First-principles data

[rev-vdW-DF2] dimerized Si(100)-(2×1) slab with one Si–NH₂ and one Si–H bond per dimer (all Si–NH₂ on the same side of the row), band of the wag of NH2 bonded to Si (mixed with the Si-N stretch of NH2 bonded to Si; the lower in wavenumber of 2 such; one mode per cell) at the reacting site after the step N-H* + MoO2Cl2 → N-MoO2Cl* + HCl, 1.2 nm² cell (remark: the product may have lower forms): vibrational frequency in the harmonic approximation = 463 cm-1
[HSE06 at r2SCAN's lattice] baddeleyite-type hafnium(IV) oxide, Hᵢ–Zr_{Hf}, charge -1, C1 symmetry, local vibrational mode: the highest of 3: vibrational frequency in the harmonic approximation = 1494 cm-1
[rev-vdW-DF2] β-Si3N4(0001) with 6.0 NH2 and 6.0 NH per nm², band of the symmetric N-H stretch of weakly hydrogen-bonded NH2 bonded to Si (3 modes per cell) at the reacting site before the step N-H* + Hf(OMe)4 → N-Hf(OMe)3* + MeOH, 1.5 nm² cell (remark: such values missed their lab check in r2SCAN+rVV10): intensity-weighted band centre (harmonic) = 3392 cm-1
[rev-vdW-DF2] hydroxylated α-cristobalite SiO₂(101) (single silanols, 4.9 OH/nm²), band of the twist of CH2 bonded to C and Si (mixed with the rock of CH3 bonded to C; the lower in wavenumber of 2 such; one mode per cell) at the reacting site after the step O-H* + Si(nPr)(OMe)3 → O-Si(nPr)(OMe)2* + MeOH, 1.6 nm² cell (remark: such values missed their lab check in r2SCAN+rVV10; the product may have lower forms): vibrational frequency in the harmonic approximation = 988 cm-1
[HSE06 at r2SCAN's lattice] alpha-Al2O3 (R-3c), C on Al's site next to Cl on O's site, charge +2, C1 symmetry, local vibrational mode: the 2nd highest of 3 (remark: its lab check passed, but had no case like this): vibrational frequency in the harmonic approximation = 1476 cm-1
[r2SCAN meta-GGA] wurtzite aluminium nitride (#186), Hᵢ–O_{N}, charge 0, Cs symmetry, local vibrational mode: the 3rd highest of 3: vibrational frequency in the harmonic approximation = 1292 cm-1, harmonic vibrational frequency of the deuterated defect (H → D) = 955 cm-1